DFT results

According to hybrid DFT (HSE06), CdAlPSe (R3m) (at the lattice parameters of CdAlAsSe) has a theoretical band gap of 2.11 eV.

At the HSEsol+SOC level, Ca2Ag3La (P4/mmm) shows a theoretical band gap of 0.00 eV.

At the PBEsol+DMFT level, TiVW (P3m1) shows a theoretical band gap of 0.00 eV.

According to HISS, Y2In2AlN5 (R-3m) has a theoretical band gap of 3.07 eV.